## CdCa11O12 (P4/mmm)
r2SCAN results
bulk modulus: 119 GPa

## Bi2K4S (C2/m)
r²SCAN+rVV10 results
bulk modulus: 19 GPa

## PbCu2O4 (I41/a)
r2SCAN results
bulk modulus: 98 GPa

## Ta18N29 (Amm2)
r2SCAN results
bulk modulus: 244 GPa

## W2Ti3C4N (Pmma)
r2SCAN results
bulk modulus: 325 GPa

## Ga3InN4 (Cm)
r²SCAN+rVV10 results
bulk modulus: 181 GPa

## La2Ru2Sn (C2/c)
r2SCAN results
bulk modulus: 89 GPa

## Cs2NaCaH5 (I4mm)
r²SCAN+rVV10 results
bulk modulus: 15 GPa

## cinnabar-type HgSe (P3121)
r²SCAN+rVV10 results
bulk modulus: 26 GPa
experiment: HgSe (zincblende, F-43m): bulk modulus 51.7 GPa

## AgPrTe2 (P-42_1m)
r²SCAN+rVV10 results
bulk modulus: 40 GPa

## Fe4MnSi3 (Cmcm)
r2SCAN results
bulk modulus: 177 GPa

## Sn3Hg4PbLi8Te16 (Pm)
r²SCAN+rVV10 results
bulk modulus: 27 GPa